Simulation summary

| compound | space group | case | functional | remark | result |
|---|---|---|---|---|---|
| monoclinic Cu2VO3(PO4) | Cm | - | r2SCAN+U+rVV10 | - | maximum on-site magnetic moment 0.73 Bohr magnetons; magnetisation μ0M 0.00 T; FM stabilisation energy against the most favourable competing order -3 meV per magnetic atom |
| Ag3Hg2In3Te8 | P-4 | interstitial Br | a hydrogen-like model (on r2SCAN+rVV10's band mass) | a hydrogen-like estimate | donor depth below Ec 0.01 eV; depth of the defect's deepest level from the nearer band edge 0.01 eV |
| hexagonal Gd2RhSi3 | P6/mmm | - | r2SCAN | - | enthalpy of formation -1.0 eV/atom |
| orthorhombic CoRuO4 | Cmmm | - | r2SCAN | - | net spin moment 0.0 μ_B/atom |
| SmBiTe3 | R3m | - | r2SCAN+rVV10 | - | incompressibility 29 GPa |
| monoclinic Ag2CdSiTe3S | Cm | - | the study of doping limits (r2SCAN+rVV10, against HSE06's band edges) | - | CBM energy minus n-type Fermi-level pinning energy 0.76 eV; EF − EV at the p-type doping limit 0.04 eV; higher of the two doping limits, each measured into the gap from its band edge 0.76 eV |
| monoclinic In31NbTe16Se32 (110) | Cm | - | r2SCAN+rVV10 | may be polar | surface formation energy 0.4 J m⁻² |
| trigonal Ra2Ba3Ta4O15 (0001) | P-3m1 | - | r2SCAN | - | ionization potential 4.6 eV |
| monoclinic Mn7Os3 | P21 | double counting: fixed, kelvin: 600 | r2SCAN+DMFT at 600 K with a fixed double counting | - | magnetic-ion contribution to the states at the poorer edge of the DMFT gap (0 if there is no gap or a wide band sets it) 0.00 % |
| triclinic Tl3GeTe3 | P-1 | - | r2SCAN+rVV10 | - | volume 34 Å3/atom |
| hexagonal LaPdAs | P63/mmc | - | PBEsol | - | incompressibility 103 GPa |
| monoclinic K3Bi2 | C2/c | - | r2SCAN+rVV10 | - | shear modulus G 7 GPa; tensile modulus 18 GPa |
| monoclinic Ba15Cu8SnO24 | C2 | - | r2SCAN+U | - | volume 17 Å3/atom |
| orthorhombic BaW2O6 | Cmcm | - | HSE06 | - | volume 14 Å3/atom |
| cubic Ba3InO (210) | Pm-3m | - | r2SCAN | - | surface formation energy 0.5 J m⁻² |
| tetragonal Fe2Ir | I4/mmm | - | r2SCAN | - | shear modulus G 103 GPa; tensile modulus 268 GPa |
| CuMg2InS4 | I-42m | - | HISS | - | calculated bandgap energy Eg from HISS 2.95 eV; calculated HISS minimum direct gap minus fundamental gap 0.00 eV |
| orthorhombic UVC2 (110) | Pnma | - | r2SCAN | - | surface formation energy 2.5 J m⁻² |
| Ta2V2C3 | R-3m | - | r2SCAN | - | volume 11 Å3/atom |
| orthorhombic HfTi2O6 (210) | Pbcn | - | r2SCAN+rVV10 | - | surface formation energy 1.6 J m⁻² |
| orthorhombic potassium octafluororhenate(VI) (K2ReF8) | Pnma | - | r2SCAN+rVV10 | - | enthalpy of formation -2.8 eV/atom |
| C14 HfAl2 (11-22) | - | - | r2SCAN | - | work function 4.1 eV |
| monoclinic Ag2CdSiTeS3 | Cm | Ga_{Si} | a hydrogen-like model (on r2SCAN's band mass) | a hydrogen-like estimate | energy of the defect's acceptor level (E_VBM = 0) 0.11 eV; depth of the defect's deepest level from the nearer band edge 0.11 eV |
| orthorhombic Ga2GeO5 | Cmcm | - | r2SCAN | - | calculated bandgap energy 3.4 eV |